DFT results

compound & symmetry & system & theory & remark & result \\
\hline
Cu$_2$O & Pn$\bar{3}$m, No. 224 & pair made of Cu-site Na and O-site Cl & r²SCAN & - & binding energy (positive if they attract) (Cl_O(+1) + Na_Cu(0) → Cl_O–Na_Cu(+1)) 0.48 eV \\
monoclinic HfO2 & P21/c & S on O's site next to Y on Hf's site & HSE06 & a level of S_O–Y_Hf may be missing & binding energy (positive if they attract) (Fermi level at mid-gap) 0.23 eV; binding energy (positive if they attract) (Fermi level at the conduction band's bottom) 0.11 eV; binding energy (positive if they attract) (between neutral defects) 1.65 eV \\
CdZnSe2 & R3m & Al on Zn's site, in the growth that favours it most & r²SCAN+rVV10 with HSE06 band edges & - & formation energy with Fermi level at valence band top (charge +1) -1.18 eV; formation energy with Fermi level at valence band top (charge 0) 0.53 eV \\
KNaGeO$_3$(100) surface & Pna2$_1$, No. 33 & Na (out of KNaGeO) termination above O, KGeO (out of KNaGeO), O, O and KNaGeO, from the bulk band edges & HSE06 & - & ionization potential 5.51 eV \\